Q: What does r²SCAN+rVV10 give for a Zn-on-Cu substitution (Zn_Cu) in CuPt₆Hf (space group P4/mmm, tetragonal) (1 in 4)?
A: The D(E) averaged from about 0.4 eV below to about 0.4 eV above E_F is 0.704 states/eV per atom.

Q: What does optPBE-vdW give for Mo2Ga2C (space group P63/mmc)?
A: The D(E) averaged from about 0.4 eV below to about 0.4 eV above E_F is 0.439 states/eV per atom.

Task: estimate the r2SCAN meta-GGA result for Zn₄Ca₃ (space group Immm, orthorhombic).
Answer: D(E) averaged from about 0.4 eV below to about 0.4 eV above E_F 0.646 states/eV per atom

Q: What does DFT-LDA give for a Nb-on-Ti substitution (Nb_Ti) in MoTiS₄ (space group P6̄m2, hexagonal) (25% Nb) (remark: doubtful: the average over energy may be far from the value at the Fermi level itself, and can even change the other way)?
A: The D(E) averaged from about 0.4 eV below to about 0.4 eV above E_F is 0.334 states/eV per atom.

Task: estimate the HSE06 hybrid DFT result for a neutral Ge-on-Si antisite (Ge_Si) in Rh₄La₂Ge₃Si (space group P4̄m2, tetragonal) (40-atom cell).
Answer: D(E) averaged from about 0.4 eV below to about 0.4 eV above E_F 0.458 states/eV per atom

Q: What does HSE06 hybrid DFT give for Si substituting for Ga (4-fold site) in Ba2Au4ZnGa3 (space group C222) (1 in 9)?
A: The D(E) averaged from about 0.4 eV below to about 0.4 eV above E_F is 0.409 states/eV per atom.

Task: estimate the vdW-DF2 result for a Sb-on-Ta substitution (Sb_Ta) (site 4 of 4) in a sheet of WTa₄Se₁₀ (1 in 8).
Answer: D(E) averaged from about 0.4 eV below to about 0.4 eV above E_F 0.450 states/eV per atom

Task: estimate the r2SCAN meta-GGA result for Al₃GaPt₄Sr₂ (space group C222, orthorhombic).
Answer: D(E) averaged from about 0.4 eV below to about 0.4 eV above E_F 0.441 states/eV per atom

Task: estimate the r2SCAN meta-GGA result for an O-on-N substitution (O_N) in VLaN₂ (space group P3₁, trigonal) (1 in 18).
Answer: D(E) averaged from about 0.4 eV below to about 0.4 eV above E_F 0.613 states/eV per atom

Task: estimate the rev-vdW-DF2 result for Nb₂Zr₃N₅ (space group C2/m, monoclinic).
Answer: D(E) averaged from about 0.4 eV below to about 0.4 eV above E_F 0.333 states/eV per atom

Task: estimate the MS-PBEl result for Ga₁₁Ti₅ (space group P4mm, tetragonal).
Answer: D(E) averaged from about 0.4 eV below to about 0.4 eV above E_F 0.376 states/eV per atom

Q: What does BLYP give for a Sn-on-Sb substitution (Sn_Sb) in Pd₆Y₂Sb₃ (space group P31m, trigonal) (1 in 9)?
A: The D(E) averaged from about 0.4 eV below to about 0.4 eV above E_F is 0.444 states/eV per atom.

Task: estimate the optB88-vdW result for the neutral Ti vacancy (Vac_Ti) in FeV₃Ti₂ (space group R3̄m, rhombohedral) (24-atom cell).
Answer: D(E) averaged from about 0.4 eV below to about 0.4 eV above E_F 1.236 states/eV per atom

Q: What does r2SCAN meta-GGA give for a Fe-on-Al substitution (Fe_Al) in α-titanium aluminum carbide 312 (1 in 8)?
A: The D(E) averaged from about 0.4 eV below to about 0.4 eV above E_F is 0.349 states/eV per atom, the electron spin polarization in an energy window around E_F is 1.29 %, the total magnetization of the cell is 1.498 Bohr magnetons and the largest atomic spin magnetic moment is 2.933 Bohr magnetons.

Q: What does r²SCAN+D4+SOC give for GaIn₂Sb₃ (space group C2/m, monoclinic)?
A: The D(E) averaged from about 0.4 eV below to about 0.4 eV above E_F is 0.552 states/eV per atom.

Q: What does r2SCAN meta-GGA give for neutral interstitial Cu (Cuᵢ) in Zn₉Cu₂Ca (space group P6/mmm, hexagonal) (36-atom cell)?
A: The D(E) averaged from about 0.4 eV below to about 0.4 eV above E_F is 0.230 states/eV per atom.

Task: estimate the r2SCAN meta-GGA result for GaAu₂Mn (space group Fm3̄m, cubic).
Answer: D(E) averaged from about 0.4 eV below to about 0.4 eV above E_F 0.347 states/eV per atom, electron spin polarization in an energy window around E_F -21.18 % and largest atomic spin magnetic moment 4.259 Bohr magnetons

Task: estimate the HISS result for N substituting for O (next to 2 Bi and 2 In) in In2BiO5 (space group C2/c) (1 in 20) (remark: doubtful: the average over energy may be far from the value at the Fermi level itself, and can even change the other way).
Answer: D(E) averaged from about 0.4 eV below to about 0.4 eV above E_F 0.117 states/eV per atom

Task: estimate the rev-vdW-DF2 result for a Pt-on-Ir substitution (Pt_Ir) in A15 IrCr₃ (1 in 8).
Answer: D(E) averaged from about 0.4 eV below to about 0.4 eV above E_F 1.399 states/eV per atom

Q: What does DFT-LDA give for Al₃CuZr₃Si₂ (space group P31m, trigonal)?
A: The D(E) averaged from about 0.4 eV below to about 0.4 eV above E_F is 0.406 states/eV per atom.

Q: What does DFT (PBEsol) give for AlPt₃Ca₂Si₄ (space group C222, orthorhombic)?
A: The D(E) averaged from about 0.4 eV below to about 0.4 eV above E_F is 0.357 states/eV per atom.

Q: What does rev-vdW-DF2 give for Au₄MgBa₂Si₃ (space group P4̄m2, tetragonal)?
A: The D(E) averaged from about 0.4 eV below to about 0.4 eV above E_F is 0.422 states/eV per atom.

Task: estimate the HSE06 hybrid DFT result for NbTi₅CN₅ (space group P3m1, trigonal).
Answer: D(E) averaged from about 0.4 eV below to about 0.4 eV above E_F 0.293 states/eV per atom

Q: What does SG4 give for the neutral Ti vacancy (V_Ti) (site 2 of 3) in Ti₆HfSiC₄ (space group P6̄m2, hexagonal) (48-atom cell)?
A: The D(E) averaged from about 0.4 eV below to about 0.4 eV above E_F is 0.461 states/eV per atom.